tetragonal AgCd2AlSe4 [I-42m] by r²SCAN+D3(BJ)-ATM => mean electron mass 0.13 electron masses
tetragonal Zr2TiGa2 [P4/mbm] by PET-OMat-S (machine-learned potential) => volume 19 Å³ per atom